r²SCAN+rVV10 gives the etch step (*O)SiF3 + HCl(g) + NH3(g) → *OH + NH3(g) + SiClF3(g) (HCl breaking the last Si-O back bond, with NH3 as the proton's relay; once the site has reacted with 2 HF) on SiO2 (amorphous, OH surface density 4.1/nm²) (scission of the 1.60 Å bond at the Si with starting bonds Si-F 1.56, 1.57, 1.57 Å and Si-O 1.60 Å, in-plane cell area 1.45 nm²) (remark: one patch of a glass that a learned potential made; one site of one small amorphous model; the surface is metastable, as it has a lower form) a zero-point correction ΔE_ZPE to the energy of reaction from isolated reactants to isolated products of 0.11 eV.
harmonic transition-state theory on r²SCAN+rVV10//rev-vdW-DF2 predicts that the surface reaction Co(CH2CHCH2)(CO)3* + O* ⟶ Co(CH2CHCH2)(CO)2* + CO2* on the Co(0001) slab (remark: the same calculation in rev-vdW-DF2 missed its lab check on barriers; its magnetic state may differ from rev-vdW-DF2's; the saddle is only one stage's, and another may be higher; DFT didn't follow the whole path) has a log10(k_rev/s⁻¹) at 300 °C, per site at unit coverages of 6.5.
DD-RSH-CAM gives an Ir-on-Cd substitution (IrCd) in wurtzite cadmium sulfide (P6_3mc, no. 186) (remark: spin-orbit coupling matters here, and is left out; less sure for a partly filled d or f shell) a transition level ε(2+/+) measured from the VBM of 0.62 eV, a transition level ε(2+/+) measured down from the CBM of 2.19 eV, a transition level ε(+/0) measured from the VBM of 1.12 eV and a transition level ε(+/0) measured down from the CBM of 1.69 eV.
optB88-vdW//rev-vdW-DF2 predicts that the reaction Ni(CH2CHCH2)(Cp)* → Ni(cyclo[CCHCHCHCH])(CH2CHCH2)* + H* on Al-terminated Ni2Al3(10-11) (remark: this method puts whole depositions too far uphill; an adsorbate's ring lies on the surface, and has nearly left its metal) has a ΔEr (each adsorbed species calculated separately) of -2.61 eV.
DFT-PBEsol predicts that randomly placed Ar atoms on Ir sites in iridium (Fm-3m, no. 225) (5.8 defects per 100 lattice sites) has an RMS atomic displacement from lattice sites of 0.09 angstrom and a maximum principal strain across cells, referenced to the volume-matched perfect crystal, with an uncertainty of up to 2 percentage points of 0.2 %.
rev-vdW-DF2 gives the band of the umbrella of CH3 bonded to three Ru (one mode per cell) at the reacting site after the step OMe* → O* + CH3* (earlier: OMe is adsorbed alone) on pristine Ru(0001) slab (1.0 nm² surface cell) (remark: not checked against measurements; the product may have lower forms) an IR intensity per cell with the field normal to the surface of 19 km/mol.
RPBE gives diffusion of tin in bulk molybdenum (remark: the same calculation in r2SCAN missed its lab check) a substitutional Sn energy relative to the most stable Sn site there of 0.00 eV and an energy difference between the substitutional Sn–vacancy pair on Mo sites and the most stable state of Sn there of 2.14 eV.
DFT-r2SCAN predicts that Cu on Zn's site next to N on O's site in wurtzite ZnO (P63mc) (in its lowest form at each charge) (remark: not checked against measurements) has a transition level ε(0/-) measured from the VBM of 1.03 eV, a d(ET − EV)/dp, 0/-1 level of 4 meV/GPa and a pressure coefficient of EC − ε(0/-1) of 6 meV/GPa.
RPBE//rev-vdW-DF2 predicts that SiHCl3 adsorbed on Ru/Si-terminated CsCl-type RuSi(110) precovered with 3.1 PF3 per nm² (0.97 nm² cell) (remark: the same calculation in rev-vdW-DF2 missed its lab check on clean surfaces) has a binding energy to the surface (negative if bound) of 0.32 eV.
DFT-HSE06 predicts that the C-Si pair (CO–SiHf) in polar orthorhombic hafnium oxide (Pca2_1, no. 29) (charge -1, spin 1/2, on the O site with 4 Hf at a mean 2.18 Å, about C1 symmetry, nucleus: Hf with 6 O at 2.05 to 2.29 Å and 1 C at 2.42 Å, 2.42 Å from the atom with the most spin) (remark: this charge is never the stable one; the electron may be partly the host's own) has a spin density integrated over the atom's Voronoi cell of 0.007 electrons and an atomic d spin population ρd (PAW sphere) of 0.005 electrons.
LAK ΔSCF on r²SCAN geometries predicts that a Mo atom (bonded to 1 O at 2.15 Å and 10 Mo at 2.56 to 3.19 Å; 2.2 Å from the defect's centre; in the electrode's outer plane) at an O vacancy (1.7 Å into the monoclinic HfO2(010) from the electrode's outer plane) in a stack of monoclinic HfO2(010) sandwiched between Mo(110) electrodes with 5.6 additional O atoms/nm² (remark: atoms' shifts narrowly missed their lab check; one small model of the interface) has an EB(Mo 3d, with defect) − EB(Mo 3d, same atom without defect) of -0.30 eV.
transition-state theory with Eckart tunneling on ωB97M-V//ωB97X-D3(BJ) gives the gas-phase oxidative addition Rh(EtCp) + CH4 → RhH(EtCp)(CH3) (remark: this method missed its lab check on rates; needs a change of spin, so may be far slower; may be far slower at low pressure; a path in another spin may be far faster) a log₁₀ reaction probability per collision (100 °C, singlet surface, high-pressure limit) of -5.8, a log₁₀ reaction probability per collision (200 °C, singlet surface, high-pressure limit) of -5.5, a log₁₀ reaction probability per collision (300 °C, singlet surface, high-pressure limit) of -5.3 and a log₁₀ reaction probability per collision (400 °C, singlet surface, high-pressure limit) of -5.2.
PBEsol on r²SCAN geometries gives a Mn interstitial (Mn_i) in Nb4N3 (I4/mmm, no. 139) (remark: not checked against measurements) a Mn defect formation energy (reference: elemental bulk Mn) of 3.89 eV.
DFT-HSE06 gives the Sn-vacancy pair (SnGa–VGa) in gallium arsenide (minimum-energy configuration at every charge state) a lowest principal value of the force dipole tensor at defect charge q = 0 (positive when it dilates the crystal) of -2.7 eV, a median of the three elastic dipole tensor eigenvalues for the defect with charge 0 (positive when the crystal tends to expand) of -1.9 eV and a highest principal component of the elastic dipole tensor, P_max (charge state 0, positive for expansion of the host) of 2.2 eV.
PBEsol on r²SCAN geometries predicts that an added Pt atom in a-SiCN:H (H content 39 at.%) (charge state 0, ground-state site in each structural model, averaged over models) (remark: not checked against measurements; the glass is a bond-switching model) has a solution energy with respect to elemental bulk Pt of 0.76 eV and a solution energy with a gas-phase Pt atom as reference of -5.66 eV.
DFT-r2SCAN predicts that N on O's site next to a vacancy of Y in cubic Y2O3 (Ia-3) (charge +2, on the Y site with 6 O at 2.25 to 2.33 Å) has a Q_O (Bader, single atom at r = 2.0 Å from the defect centre) of -0.75 e, a Q_O (Bader, single atom at r = 2.1 Å from the defect centre) of -0.74 e, an O Bader charge (mean of 2 atoms, 2.7 Å from defect centre) of -1.43 e, an Y Bader charge (mean of 2 atoms, 3.3 Å from defect centre) of 2.16 e, a Q_O (Bader, single atom at r = 3.3 Å from the defect centre) of -1.47 e and a Q_Y (Bader, single atom at r = 3.4 Å from the defect centre) of 2.16 e.
DFT-r2SCAN predicts that an O vacancy with added 2 H near the interface of amorphous HfO2 on amorphous SiO2 (model 2) (1.0 Å into the amorphous HfO2 from interface 1) (remark: one site in one model; the passivant doesn't stay bonded at the defect; this method missed its lab check) has an O-H bond length, charge state +4 of 1.004 angstrom, a harmonic O-H stretch wavenumber, charge state +4 of 2960 1/cm, an anharmonic O-H stretch wavenumber, charge state +4 of 2490 1/cm, a harmonic O–deuterium stretch wavenumber, q = +4 of 2155 1/cm and an anharmonic O-D stretching frequency, charge state +4 of 1918 1/cm.
HSE06 at r²SCAN's lattice gives the Ga-N pair (GaAl–NO) in alpha-alumina (R-3c, no. 167) (charge +4, C1 symmetry, local vibrational mode: the 2nd highest of 2, an asymmetric O-N-O stretch) (remark: its lab check passed, but had no case like this) a harmonic vibrational wavenumber of 1038 1/cm.
r²SCAN with HSE06 band edges + a polaron self-interaction correction predicts that a K-on-Al substitution (KAl) in YAG (YAG) (Wyckoff 16a site, 6-fold coordinated by O, mean neighbour distance 1.92 Å) (remark: a lower state may be missing; the host's gap may be too narrow; the carriers probably lie mostly on the host's atoms) has a transition level ε(-/2-) measured from the VBM of 2.18 eV and a transition level ε(-/2-) measured down from the CBM of 4.07 eV.
transition-state theory with Eckart tunneling on PW6B95-D3(BJ)//ωB97X-D3(BJ) predicts that the homogeneous gas-phase protolytic reaction between MoO2(NH2)Br and NH3 producing MoO2(NH2)2 and HBr (remark: the same calculation in ωB97M-V missed its lab check on rates) has a decadic logarithm of the reaction rate constant in cm³ per molecule per second at 100 °C in the high-pressure limit of -22.2, a decadic logarithm of the reaction rate constant in cm³ per molecule per second at 200 °C in the high-pressure limit of -20.3, a decadic logarithm of the reaction rate constant in cm³ per molecule per second at 300 °C in the high-pressure limit of -19.1 and a decadic logarithm of the reaction rate constant in cm³ per molecule per second at 400 °C in the high-pressure limit of -18.2.
DFT-r2SCAN gives a Pt-on-W substitution (PtW) in tungsten mononitride (Pm-3m, no. 221) (chemical potentials bounded by the elemental phases or spontaneous vacancy formation, competing compounds not considered) (remark: not checked against measurements) a solution energy of Pt under W-rich conditions, relative to bulk Pt of 3.24 eV and a solution energy of Pt under N-rich conditions, relative to bulk Pt of 2.28 eV.
harmonic transition-state theory on r²SCAN+rVV10//rev-vdW-DF2 predicts that the reaction Rh(C2H4)(Cp)* → Rh(Cp)* + C2H4* on Rh(100) (remark: the same calculation in rev-vdW-DF2 missed its lab check on barriers; the barrier may be far too high, as the path may not begin at the reactant's lowest pose) has a log10(k_rev/s⁻¹) at 300 °C, per site at unit coverages of 9.8.
LAK on r²SCAN geometries predicts that an H atom (neighbours Ga at 1.66 Å (which has 4 O), Zn at 1.91 Å (5 O); nearest O at 2.47 and 2.56 Å) at interstitial H (charge -1; as H on metal; nearest metals Ga at 1.7 Å, Zn at 1.9 Å, Ga at 2.5 Å, Ga at 2.6 Å and Ga at 3.2 Å) in amorphous In-Ga-Zn oxide (In:Ga:Zn = 1:4:1) (remark: such values missed their lab check, which had only other elements; a learned potential made the glass; usually not the lowest form at this charge) has a ²H C_Q of 0.058 MHz and an asymmetry ηQ of the quadrupole coupling tensor of 0.08.
RPBE//rev-vdW-DF2 gives the elementary step TaBr5(ads) + H(ads) → TaBr4(ads) + HBr(ads) on Si-terminated TaSi2(10-12) at a precoverage of 13.8 H nm⁻² (supercell area of 1.53 nm²) (remark: the barrier may be too high, as the path starts above the reactants' lowest state; the layer rearranges into a higher form than its reference, and a lower one may exist; it binds differently on the clean surface) an ETS(covered) − ETS(clean), both relative to the gas phase of 1.12 eV.
ωB97M-V/SMD//B3LYP-D4 gives the aqueous cleavage of the Si-N bond of SiF3-NHSi(CH3)3 (a cluster model of SiCN) by HF (3 further explicit waters, etchant at 1 mol/L, associative path) (remark: this method missed its lab check) an electronic energy of the reactant complex relative to the isolated reactants of -20.5 kJ mol⁻¹, an electronic energy of the first transition structure (Si–F formation accompanied by 2 H transfers) measured from the reactants at infinite separation of -18.0 kJ mol⁻¹, a first-intermediate (adduct) electronic energy relative to the free reactants of -57.9 kJ mol⁻¹, an electronic energy of the second transition state (hydrogen transfer) with respect to the isolated reactants of -56.3 kJ mol⁻¹, an electronic energy of the addition intermediate Int2 relative to the separated-reactant asymptote of -88.5 kJ mol⁻¹ and an electronic energy of TS3 (Si–O bond formation) relative to separated reactants of -83.8 kJ mol⁻¹.
LAK on r²SCAN geometries predicts that a Ga atom (bonded to 5 O at 1.86 to 2.09 Å) in amorphous In-Ga oxide (In:Ga = 1:2) (defect-free, quenched sample 8) (remark: such values missed their lab check; a learned potential made the glass) has a C_Q (e²qQ/h) of ⁷¹Ga of 12.5 MHz.
r²SCAN+rVV10 predicts that a C atom (bonded to 2 H, N and C) of intact adsorbed BuNH2 on hydroxylated anatase TiO2(001) at a terminal OH coverage of 4.7 nm⁻² (areal coverage of 0.78 per square nanometer) (remark: the real surface's full reconstruction is left out; at best metastable, as a reacted form is lower) has a C-H bond length (min) of 1.09 angstrom, a d_max(C–H) of 1.10 angstrom, an interatomic distance between bonded C and N atoms of 1.48 angstrom, a r(C-C) of 1.52 angstrom and a Δz above the uppermost heavy atom of the adsorbate-free surface of 1.6 angstrom.
ωB97M-V/SMD//B3LYP-D4 with no outer waters predicts that the aqueous conversion of [Ba(HO2)(OH)(H2O)6] (distorted square antiprismatic, singlet, ligand bound by 1 OH, protonated at coordinated O) to [Ba(HO2)(OH)(H2O)4] (capped trigonal prismatic, singlet, ligand bound by 1 O and 1 OH, protonated at coordinated O) (balanced by liquid water; ligand, in any protonation state: peroxide) (remark: not checked against measurements) has a Gibbs energy change under standard-state conditions at 25 °C of -3.7 kJ mol⁻¹.
LAK on r²SCAN geometries gives an In atom (bonded to 6 O; 3.87 Å from the defect) at two interstitial H from a split H2 (charge 0; as one H on metal and a hydroxyl; the metals nearest to either H are In at 1.7 Å, Zn at 2.5 Å, Ga at 2.6 Å, In at 2.6 Å and Ga at 3.0 Å) in amorphous In-Ga-Zn-O (In:Ga:Zn = 2:1:1) (remark: such values missed their lab check, which had only other elements; a learned potential made the glass; the structure isn't a minimum in HSE06) a C_Q(¹¹⁵In) of 156 MHz.
PBEsol on HSE06 geometries predicts that interstitial H next to interstitial H in ZrSiO4 (I41/amd) (charge +1, spin 1/2, about C1 symmetry, nucleus: O with 1 Si at 1.62 Å and 2 Zr at 2.22 to 2.25 Å, 2.25 Å from the atom with the most spin) (remark: this charge is never the stable one) has an isotropic hyperfine interaction with the oxygen-17 nucleus of 4.83 MHz, an axial component of the ¹⁷O hyperfine tensor, (A∥ − A_iso)/2 of -1.27 MHz, a ¹⁷O quadrupole coupling constant of 2.68 MHz and a spin density integrated over the atom's Voronoi cell of 0.025 electrons.
PBEsol on HSE06 geometries predicts that the Hf-vacancy pair (HfGa–VGa) in β-gallium oxide (C2/m, no. 12) (charge -1, spin 1/2, on the Ga site with 4 O at a mean 1.84 Å and the Ga site with 4 O at a mean 1.84 Å, about Cs symmetry, nucleus: Ga with 4 O at 1.83 to 1.86 Å, 4.28 Å from the atom with the most spin) (remark: this charge is never the stable one; the isotropic part lacks core polarization) has a Fermi contact term for ⁶⁹Ga of -7.12 MHz and a ⁶⁹Ga anisotropic hyperfine parameter b (A∥ = a + 2b) of 0.28 MHz.
r²SCAN with HSE06 band edges gives a Pt interstitial (Pt_i) in cubic lanthanum oxide (at the chemical-potential limit giving the lowest formation energy, Δμ(Pt) = 0 eV (elemental reference)) (remark: a lower state may be missing; an unsure finite-size correction; not checked against measurements) a formation energy at the VBM for charge state +4 of -4.48 eV.